First-principles data

AuSn5P4 (I4/mmm) by r2SCAN meta-GGA -> energy of formation -0.01 eV/atom